Computed values

| formula | space group | system | method | remark | result |
|---|---|---|---|---|---|
| isolated neutral Li–Pb diatomic system | - | zero of energy at infinitely separated atoms, lowest electronic state obtained | scalar-relativistic CCSD(T) | not checked against measurements; lacks spin-orbit coupling, which matters here | pair potential V(r) at r = 0.7 Å 157.8 eV; pair potential V(r) at r = 0.8 Å 100.2 eV; pair potential V(r) at r = 0.9 Å 64.33 eV; pair potential V(r) at r = 1 Å 42.05 eV; pair potential V(r) at r = 1.1 Å 28.03 eV; pair potential V(r) at r = 1.2 Å 19.02 eV |
| ZrB2 | P6/mmm | AlB2-type structure, in shear on (0001) along [1-100], other stresses relaxed | RPBE | not checked against measurements; in r2SCAN an instability sets in before the peak | engineering shear strain at peak shear stress 28 % |
| interstitially incorporated Mo in amorphous Zr₂Al₂O₇ | - | q = +6 e, Fermi level in mid-gap, arithmetic mean over the global-minimum sites of the cells | r2SCAN meta-GGA | not checked against measurements; a learned potential made the glass | solution energy with respect to elemental bulk Mo 3.99 eV; solution energy relative to a free Mo atom -1.63 eV |
| diamond cubic Si | - | In–vacancy pair (In(Si)–V(Si)), charge 0, spin 1/2, about C2h symmetry, nucleus: Si with 3 Si at 2.34 to 2.39 Å and 1 In at 2.86 Å, 3.81 Å from the atom with the most spin, mean of 4 alike | HSE06 hybrid DFT | sensitive to the k-mesh | spin-up minus spin-down electron count in the atom's Voronoi cell 0.054 electrons; l = 0 projected spin population in the atom's PAW sphere 0.005 electrons; p contribution to the site's PAW-sphere spin magnetisation 0.020 electrons |
| Ag | No. 225 | decohesion between adjacent (111) planes, cleaved between atomic layers spaced 2.37 Å apart | r2SCAN+rVV10 on r2SCAN geometries | not checked against measurements | Griffith work of fracture after relaxation in a 1×1 in-plane cell (both fracture surfaces together) 2.36 J/m^2; rigid W_sep (both faces together, unrelaxed) 2.37 J/m^2; σ_max of the rigid traction–separation curve (estimated at the r²SCAN peak position) 13.8 GPa |
| Rh | Fm-3m | free-standing 1.33 nm thick (100) film, 7 atomic layers | RPBE on rescaled r2SCAN geometries | - | DOS at EF 1.45 states/(eV atom) |
| rock salt Al0.75Sc0.25N with Zn on 2.08% of the cation sites and Si on 2.08% of the cation sites | - | stress-free, one quasi-random Al34Sc12SiZnN48 cell | DFT-LDA | not checked against measurements | unit-cell dimension a 4.138 angstrom |
| monoclinic HfO₂ | No. 14 | Al–F complex (Al(Hf)–Fᵢ), charge -1, spin 1/2, about C1 symmetry, nucleus: F with 3 Hf at 2.12 to 2.66 Å and 3 O at 2.36 to 2.42 Å, part of the defect, 2.36 Å from the atom with the most spin | r2SCAN on HSE06 geometries | this charge is never the stable one | spin-up minus spin-down electron count in the atom's Voronoi cell 0.001 electrons |